Calculated properties

Q: What does hybrid DFT (HSE06) give for a (1 1 0)-oriented surface of Ba$_{3}$O (Cmme, no. 67) (9.0 Å film) (remark: doubtful: it includes the strain energy of another functional's geometry)?
A: The surface energy per unit area is 0.31 J/m2.

Task: estimate the DFT (LDA) result for V$_{Se}$ (q = 0) in SnZnCu$_{2}$Se$_{2}$Te$_{2}$ (Fmm2, no. 42) (32-atom cell).
Answer: D(E) averaged from about 0.4 eV below to about 0.4 eV above E$_{F}$ 0.186 states/eV per atom

Q: What does r2SCAN-L give for Cd$_{W}$ in wolframite-type WMgO$_{4}$ (P2/c, no. 13) (1 in 4)?
A: The total magnetic moment per cell is 4 μ_B and the largest single-site spin moment (m$_{max}$) is 0.797 μ_B.

Task: estimate the DFT (r2SCAN) result for P$_{O}$ (5-fold site) in Ru$_{2}$Ba$_{3}$KO$_{9}$ (P$\bar{3}$m1, no. 164) (1 in 18) (remark: not the ground state).
Answer: substitution energy E$_{sub}$ 4.11 eV

Q: What does DFT (r2SCAN) give for Br$_{S}$ (site 1 of 2) in Pt$_{2}$S$_{2}$SeTe (P2$_{1}$/m, no. 11) (1 in 8) (remark: doubtful: it includes the strain energy of another functional's geometry)?
A: The substitution energy E$_{sub}$ is 0.56 eV.

Q: What does PBEsol+DMFT give for a (001) film of Nb2Cu (about 9 Å thick)?
A: The maximum dynamically screened moment of a d shell in the paramagnetic state is 0.266 μ_B, the maximum short-time (τ = 0) d-shell moment is 1.797 μ_B and the ratio of the quasiparticle effective mass to the band mass is 1.160.

Q: What does PET-OMat-S (machine-learned potential) give for CSn$_{2}$Pb (Pmn2$_{1}$, no. 31)?
A: The formation energy from the elements is 0.65 eV atom⁻¹.

Q: What does hybrid DFT (HSE06) give for V$_{2}$Sr$_{2}$O$_{7}$ (C2/m, no. 12)?
A: The formation energy from the elements is -2.88 eV atom⁻¹.

Task: estimate the MACE-MPA-0 (machine-learned potential) result for Al4AsSb3 (P3m1) (remark: without LO-TO splitting).
Answer: top zone-centre optical mode 314 1/cm

Task: estimate the r2SCAN+SOC result for In$_{2}$AgSc$_{3}$ (P4/mmm, no. 123).
Answer: volume per atom 21.6 Å^3/atom

Task: estimate the vdW-DF2 result for a (1 1 0)-oriented surface of ZnRu$_{5}$Nb$_{4}$ (P4/mmm, no. 123) (4.4 Å film).
Answer: WF 4.74 eV

Q: What does DFT (PBEsol) give for Mn$_{Cu}$ (next to 10 Cu and 2 Ni) in Cu$_{8}$Ni (I4/mmm, no. 139) (1 in 24)?
A: The D(E) averaged from about 0.4 eV below to about 0.4 eV above E$_{F}$ is 0.379 states/eV per atom, the degree of spin polarisation around E$_{F}$ is -3.48 %, the total magnetic moment per cell is 3.919 μ_B and the largest single-site spin moment (m$_{max}$) is 3.405 μ_B.

Task: estimate the DFT (PBEsol) result for the (100) surface of ScRh2Si2 (I4/mmm) (3.9 Å film).
Answer: D(E) averaged from about 0.2 eV below to about 0.2 eV above E$_{F}$ 0.745 states/eV per atom

Q: What does MACE-MPA-0 (machine-learned potential) give for CuBa$_{2}$AsO (P2$_{1}$/m, no. 11)?
A: The volume per atom is 24.7 Å^3/atom.

Q: What does HSE12s+SOC give for Te (Pm-3m)?
A: The D(E) averaged from about 0.2 eV below to about 0.2 eV above E$_{F}$ is 0.510 states/eV per atom and the mean Fermi velocity ⟨v$_{F}$⟩ is 15.67 10⁵ m/s.

Q: What does DFT (PBEsol) give for P$_{S}$ (site 3 of 3) in PtBa$_{6}$S$_{5}$ (C2/m, no. 12) (1 in 15)?
A: The theoretical largest E$_{g}$ near the Fermi energy is 1.685 eV and the theoretical energy gap between occupied and unoccupied states is 0.000 eV.

Q: What does DFT (LDA) give for a (11$\bar{2}$0)-oriented surface of Al$_{3}$Cu$_{2}$Ag$_{3}$ (R3m, no. 160) (7.1 Å film)?
A: The WF is 4.41 eV.

Q: What does hybrid DFT (HSE06) give for V$_{F}$ (q = 0) (next to 2 Pt) in PdPt$_{2}$F$_{9}$ (P321, no. 150) (36-atom cell) (remark: doubtful: the run may have ended in a false, metastable or unconverged electronic or spin state)?
A: The D(E) averaged from about 0.4 eV below to about 0.4 eV above E$_{F}$ is 0.147 states/eV per atom.

Q: What does hybrid DFT (HSE06) give for NbFeSr$_{2}$O$_{6}$ (P2$_{1}$/c, no. 14) (remark: not the ground state)?
A: The lattice constant a is 5.614 angstrom, the cell parameter along the b axis is 5.598 angstrom, the unit cell dimension c is 9.699 angstrom, the density is 5.612 g/cc, the mean nearest-neighbour distance is 2.094 angstrom and the β angle of the conventional unit cell is 125.4 deg.

Task: estimate the hybrid DFT (HSE06) result for In$_{Sn}$ in cubic antiperovskite SnBa$_{3}$N (1 in 8).
Answer: substitution energy E$_{sub}$ 0.58 eV

Q: What does WC give for a (1 0 0)-oriented surface of CdPb$_{4}$S$_{3}$Se$_{2}$ (I4mm, no. 107) (4.2 Å film) (remark: doubtful: it includes the strain energy of another functional's geometry)?
A: The surface energy per unit area is 0.28 J/m2.

Task: estimate the MACE-MPA-0 (machine-learned potential) result for C$_{4}$N$_{2}$H$_{12}$Br (P2$_{1}$/c, no. 14).
Answer: formation energy from the elements -0.40 eV atom⁻¹

Q: What does optB86b-vdW give for the (100) surface of IrGeP (Pmn21) (10.1 Å film)?
A: The theoretical band gap E$_{g}$ is 0.00 eV.

Task: estimate the HISS result for a (1 0 0)-oriented surface of Y$_{2}$LaMg$_{5}$ (I4/mmm, no. 139) (7.9 Å film).
Answer: theoretical band gap E$_{g}$ 0.00 eV

Task: estimate the PET-OMat-S+D3(BJ) (machine-learned potential) result for Al$_{Sb}$ (q = 0) in Al$_{3}$GaAs$_{3}$Sb (P3m1, no. 156) (32-atom cell, from the pure elements).
Answer: E$_{f}$ 1.94 eV

Q: What does DFT (PBEsol) give for V$_{Sc}$ (q = 0) in InSc$_{3}$S (Pm$\bar{3}$m, no. 221) (40-atom cell, from the pure elements) (remark: doubtful)?
A: The E$_{f}$ is 1.18 eV.

Task: estimate the DFT (r2SCAN) result for a (0 0 1)-oriented surface of TaSr$_{2}$N$_{3}$ (C2/c, no. 15) (18.7 Å film).
Answer: conduction band minimum below the vacuum level 1.87 eV

Q: What does HISS give for substitutional Na on the Co site in fct CoPt (1-in-16 replacement)?
A: The D(E) averaged from about 0.4 eV below to about 0.4 eV above E$_{F}$ is 0.320 states/eV per atom, the degree of spin polarisation around E$_{F}$ is -39.70 %, the total magnetic moment per cell is 38.38 μ_B and the largest single-site spin moment (m$_{max}$) is 2.464 μ_B.

Q: What does DFT (PBEsol) give for Ir$_{2}$FeW (I4/mmm, no. 139)?
A: The D(E) averaged from about 0.2 eV below to about 0.2 eV above E$_{F}$ is 0.734 states/eV per atom, the mean Fermi velocity ⟨v$_{F}$⟩ is 4.270 10⁵ m/s, the degree of spin polarisation around E$_{F}$ is 3.46 % and the largest single-site spin moment (m$_{max}$) is 2.169 μ_B.

Task: estimate the HISS result for Sn$_{Rh}$ in RhKTe$_{2}$ (R3m, no. 160) (1 in 7).
Answer: theoretical largest E$_{g}$ near the Fermi energy 0.534 eV, theoretical energy gap between occupied and unoccupied states 0.301 eV, total magnetic moment per cell 1 μ_B and largest single-site spin moment (m$_{max}$) 0.138 μ_B

Task: estimate the DFT (PBEsol) result for NaLiB2C2 (Pmm2).
Answer: Hill shear modulus 107.3 GPa, Hill-averaged Young's modulus 258.6 GPa, mixing enthalpy with respect to P$\bar{6}$m2 NaBC and P$\bar{6}$m2 LiBC 37.36 meV/atom, Poisson's ratio (Hill) 0.206, longitudinal wave velocity of the polycrystalline aggregate 10.95 km s⁻¹ and transverse elastic wave velocity in the polycrystal 6.664 km s⁻¹

Task: estimate the DFT (PBEsol) result for a (1 1 0)-oriented surface of AlMo$_{2}$Ti$_{3}$ (P4/mmm, no. 123) (9.1 Å film).
Answer: WF 4.63 eV